Calculated properties

Task: estimate the LAK with a full core hole on r²SCAN geometries result for an O atom (neighbours Ga at 1.98 Å (which has 4 O), In at 2.13 Å (5 O), Zn at 2.16 Å (5 O), In at 2.20 Å (5 O); 2.27 Å from the defect) at an O vacancy (charge +2; the missing O was bonded to 1 In, 2 Ga and 1 Zn; nearest metals Ga at 2.3 Å, In at 2.4 Å, Ga at 2.5 Å, Ga at 2.8 Å and Zn at 2.9 Å) in amorphous InGaZnO₄ (broadening = 1 eV, energy calibrated to expt. ZnO peak) (remark: not checked against measurements; a learned potential made the glass).
Answer: peak absorption cross section at the oxygen K edge (1st peak out of 3) 1.09 Mb, absolute height of the 2nd of 3 peaks in the oxygen K-edge absorption spectrum 0.53 Mb and σ_abs at the 3rd of 3 O K-edge peaks 0.53 Mb

Q: What does r²SCAN with half a core hole give for an O atom (of a hydroxyl; neighbours Ga at 1.88 Å (which has 4 O), Zn at 2.03 Å (4 O), Zn at 2.14 Å (6 O); H at 1.020 Å; 1.02 Å from the defect) at interstitial H (charge +1; as a hydroxyl; nearest metals Ga at 2.3 Å, Ga at 2.3 Å, Zn at 2.7 Å, In at 2.8 Å and Zn at 3.0 Å) in amorphous In-Ga-Zn oxide (In:Ga:Zn = 2:1:2) (1 eV broadening, energy scale calibrated to ZnO's measured peak) (remark: not checked against measurements; a learned potential made the glass)?
A: The peak absorption cross section at the oxygen K edge (1st peak out of 4) is 1.22 Mb, the absolute height of the 2nd of 4 peaks in the oxygen K-edge absorption spectrum is 1.28 Mb, the σ_abs at the 3rd of 4 O K-edge peaks is 1.12 Mb and the σ_peak (O K-edge, peak 4 of 4) is 0.53 Mb.

Q: What does r²SCAN with half a core hole give for an O atom (neighbours Zn at 1.98 Å (which has 4 O), In at 2.14 Å (6 O), In at 2.23 Å (6 O), In at 2.24 Å (6 O)) in amorphous multicomponent oxide with In, Ga and Zn cations in a mole ratio of 3:1:2 (defect-free quenched configuration #2, spectral broadening 1 eV, measured ZnO peak used as the energy calibration standard) (remark: not checked against measurements; a learned potential made the glass)?
A: The peak absorption cross section at the oxygen K edge (1st peak out of 6) is 0.99 Mb, the absolute height of the 2nd of 6 peaks in the oxygen K-edge absorption spectrum is 0.99 Mb, the σ_abs at the 3rd of 6 O K-edge peaks is 0.86 Mb, the σ_peak (O K-edge, peak 4 of 6) is 0.85 Mb, the σ_peak (O K-edge, peak 5 of 6) is 0.84 Mb and the σ_peak (O K-edge, peak 6 of 6) is 0.43 Mb.

Task: estimate the LAK with a full core hole on r²SCAN geometries result for an O atom (neighbours In at 2.11 Å (which has 6 O), In at 2.21 Å (6 O), In at 2.37 Å (6 O), In at 2.38 Å (5 O)) in amorphous multicomponent oxide with In, Ga and Zn cations in a mole ratio of 5:1:3 (defect-free quenched configuration #2, spectral broadening 1 eV, measured ZnO peak used as the energy calibration standard) (remark: not checked against measurements; a learned potential made the glass).
Answer: peak absorption cross section at the oxygen K edge (1st peak out of 2) 1.18 Mb and absolute height of the 2nd of 2 peaks in the oxygen K-edge absorption spectrum 0.81 Mb